Computed values

Crystal, System, Method, Remark, Activation energy from the adsorbed state [eV], ETS − E(separated reactants) [eV], Reverse barrier from the adsorbed products [eV], Overall energy barrier including desorption (largest rise from any state to a later one) [eV]
α-cristobalite SiO2(101) with single silanols (one OH per surface Si) at 4.9 per nm², "reaction O-Cu(acac)* + N2H4 → O-Cu(NHNH2)* + Hacac (co-reactant's ligand exchange; following O-H* + Cu(acac)2 → O-Cu(acac)* + Hacac; the grafted Cu is bonded to one O of the surface), surface supercell of 1.63 nm²", HSE06-D3(BJ)//r2SCAN+rVV10, r2SCAN+rVV10 missed its lab check on barriers, 1.74, 0.40, 0.04, 1.85